Computed values

CrN$_2$ in P6$_3$/mmc, hexagonal was studied in Boltzmann equation in r2SCAN, where its ratio of the best direction's lattice thermal conductivity to the worst's at 300 K by the Boltzmann equation in r2SCAN equals 1.23, its lattice thermal conductivity in its worst direction at 300 K by the Boltzmann equation in r2SCAN equals 165.84 W/(m K), its mean width of the phonons, as a share of their frequency, in r2SCAN at 300 K equals 0.2 % and its mean lattice thermal conductivity at 300 K by the Boltzmann equation in r2SCAN equals 178.56 W/(m K).

Within HSEsol, CsAuHfS$_3$ in Cmcm, orthorhombic is found to have a volume of 24.3 Å³/atom.